tetragonal Ag3SnSe4 (space group I-42m, no. 121) was studied in r2SCAN+rVV10, where its minimum tin–selenium bond distance d_min equals 2.56 Å and its minimum silver–selenium bond distance d_min equals 2.59 Å.
tetragonal LaTaNbGe2 (space group I-4m2, no. 119) was studied in r²SCAN, where its shortest Ge–Ge bond length equals 2.64 Å, its minimum niobium–germanium bond distance d_min equals 2.70 Å, its minimum tantalum–germanium bond distance d_min equals 2.70 Å and its minimum lanthanum–germanium bond distance d_min equals 3.20 Å.
cubic Ti3AgN (space group Pm-3m, no. 221) was studied in r²SCAN, where its minimum titanium–nitrogen bond distance d_min equals 2.07 Å and its minimum titanium–silver bond distance d_min equals 2.92 Å.
orthorhombic Sc3ZrPt2 (space group Pmc2_1, no. 26) was studied in r²SCAN, where its minimum scandium–platinum bond distance d_min equals 2.67 Å and its minimum zirconium–platinum bond distance d_min equals 2.68 Å.
orthorhombic ordered Sr0.5Ca0.5Ag2 (space group Imm2, no. 44) was studied in r²SCAN, where its shortest Ag–Ag bond length equals 2.77 Å, its minimum calcium–silver bond distance d_min equals 3.25 Å and its minimum strontium–silver bond distance d_min equals 3.27 Å.
tetragonal Mg2Co5AlB2 (space group P4/mbm, no. 127) was studied in r²SCAN, where its minimum cobalt–boron bond distance d_min equals 2.00 Å, its minimum cobalt–aluminum bond distance d_min equals 2.45 Å and its minimum magnesium–boron bond distance d_min equals 2.48 Å.
Within r2SCAN+U, trigonal Ba4CaMn2O9 (space group P321, no. 150) is found to have a minimum manganese–oxygen bond distance d_min of 1.88 Å, a minimum calcium–oxygen bond distance d_min of 2.32 Å and a minimum barium–oxygen bond distance d_min of 2.65 Å.
Within r2SCAN+rVV10, tetragonal Cs4PuO5 (space group I4, no. 79) is found to have a minimum plutonium–oxygen bond distance d_min of 1.99 Å and a minimum cesium–oxygen bond distance d_min of 2.88 Å.